First-principles data

1. CrSeTa₃Te₇, isolated sheet: DFT (PBE) (remark: doubtful: it includes the strain energy of another functional's geometry) alloy formation energy referenced to the corresponding Ta₃CrSe₈ and Ta₃CrTe₈ sheets 32.31 meV atom⁻¹
2. Ta3CrTe3Se5, sheet: DFT (PBE) (remark: doubtful: it includes the strain energy of another functional's geometry) alloy formation energy referenced to the corresponding Ta₃CrSe₈ and Ta₃CrTe₈ sheets 30.36 meV atom⁻¹